Simulation summary

| Formula | Symmetry | System | Theory | Result |
|---|---|---|---|---|
| mullite-type Bi2Ga4O9 (100) surface | - | Bi termination above GaO | DFT-r2SCAN | outer atoms move out from slab middle (Bi) -0.09 Å |
| Ba4Sr8Ca | R-3m | (0001) surface, ending in Ba over Sr, Sr, Sr, Ba and Sr | DFT-r2SCAN | outer atoms move out from slab middle (Ba) 0.13 Å |